Simulation summary

PBE run on Ti2SrPbO6 (P4/mmm), constrained to the BaSrTi2O6 lattice (remark: doubtful) finished: electron effective mass = 0.66 m_e
revPBE run on GeBi2SeTe3, two-dimensional (2D) nanosheet finished: electron effective mass = 0.10 m_e
r2SCAN run on TaScSr2O6 (Amm2) (remark: doubtful) finished: electron effective mass = 0.48 m_e
PBE+D3(BJ) run on PtHfS2Se2 (Pm), +2.25% shear deformation between [010] and [100] finished: electron effective mass = 0.50 m_e
r2SCAN+D4 run on ZnMg2O3 (P-3m1), uniaxially strained by +1.6% along [0001] finished: electron effective mass = 0.34 m_e
PBEsol run on sodium orthoplumbate (P-1) finished: electron effective mass = 0.37 m_e
PBEsol run on PbCs2Se3 (C2/m), at a pressure of 3 GPa (remark: doubtful: the gap is so narrow that the bands may be inverted) finished: electron effective mass = 0.49 m_e
PBEsol run on AlGaInAs3 (Cm), uniaxially strained by +0.5% along [001] finished: electron effective mass = 0.04 m_e
PBE+D3(BJ) run on Al4S3Se3 (P2/m), -1.5% uniaxial strain along [100] finished: electron effective mass = 0.30 m_e
LDA run on Pb3CdS4 (R-3m), +3% biaxial strain in the (0001) plane, other dimensions held finished: electron effective mass = 0.15 m_e
PBE+D3(BJ) run on ordered W0.25Mo0.75S2 (P-6m2), biaxial ε∥ = -2%, (0001) plane finished: electron effective mass = 0.50 m_e
r2SCAN run on B2NP (P3m1) finished: electron effective mass = 0.41 m_e
PBEsol run on Al3YIn2N6 (Cm), biaxial ε∥ = -1%, (001) plane finished: electron effective mass = 0.22 m_e
PBE+D3 run on ordered Sr0.5Ca0.5O (P-6m2), uniaxially strained by -1% along [1-100] (remark: doubtful) finished: electron effective mass = 0.72 m_e
PBEsol run on ordered Ta0.5Nb0.5VO5 (P4), +3.38% shear deformation between [100] and [001] (remark: doubtful) finished: electron effective mass = 0.94 m_e
PBE run on GeZrO4 (Cmmm) finished: electron effective mass = 0.36 m_e
GFN1-xTB (tight binding) run on rhombohedral tungsten(IV) sulfide, +2% [0001] uniaxial strain, lateral dimensions fixed (remark: doubtful) finished: electron effective mass = 0.60 m_e
PBEsol run on ordered Ga0.5Al0.5P (Pmn2_1) (remark: doubtful) finished: electron effective mass = 0.34 m_e
LDA run on ZrHfSeS3O2, two-dimensional (2D) nanosheet, strained +2% along both in-plane axes finished: electron effective mass = 0.72 m_e
r2SCAN run on 33R-carborundum, uniaxially strained by +1.5% along [11-20] finished: electron effective mass = 0.47 m_e [lab value: unstrained SiC (phase not stated): electron mass = 0.6 m_e (mean value)]
r2SCAN run on Bi2TiS6 (Fdd2) (remark: doubtful) finished: electron effective mass = 0.91 m_e
PBE+D3(BJ) run on ordered In0.25Ga0.75Se0.75S0.25 (P3m1), biaxial ε∥ = +2.25%, (0001) plane finished: electron effective mass = 0.09 m_e
PBEsol run on LaNbO4 (P-4m2) (remark: doubtful) finished: electron effective mass = 0.65 m_e
PBEsol run on ZnCd2S3 (I-4m2), +3% [100] uniaxial strain, lateral dimensions fixed finished: electron effective mass = 0.12 m_e